Calculated properties

At the DFT (r2SCAN) level, La4Cu4O4SeS3 (P4mm) shows a second-order elastic constant C11 of 158 GPa, a second-order elastic constant C12 of 67.5 GPa, a second-order elastic constant C13 of 60.2 GPa, a second-order elastic constant C33 of 111 GPa, a second-order elastic constant C44 of 37.5 GPa and a second-order elastic constant C66 of 64.1 GPa.
At the DFT (r2SCAN) level, SrPd4In2Al (R-3m) shows a second-order elastic constant C11 of 151 GPa, a second-order elastic constant C12 of 90.5 GPa, a second-order elastic constant C13 of 49.4 GPa, a second-order elastic constant C33 of 77.6 GPa, a second-order elastic constant C44 of 26.1 GPa and a second-order elastic constant C14 of -4.4 GPa.